Ca2Zn2GeSn (P-6m2), fixed Sr2Zn2GeSn cell; DFT-HSE06; calculated energy band gap: 0.00 eV
Be2Si2PSb3 (C2); DFT-PBEsol; V/N: 22.0 Å³/atom
zinc selenide (ZnSe) (P63mc), fixed ZnS cell; DFT-r2SCAN; lowest q = 0 optical phonon frequency ν_opt (minus sign if imaginary): 19.08 cm-1; average ε∞: 6.336; n∞ (orientational average): 2.517; double refraction (ne − no): 0.005 [lab value: unstrained ZnSe (F-43m): refractive index = 2.4 (at 2500 nm); unstrained ZnSe (cubic, F-43m): electronic permittivity = 5.9]
CdGa2GeAs4 (I-42m); TASK; CBM effective mass: 0.06 m_0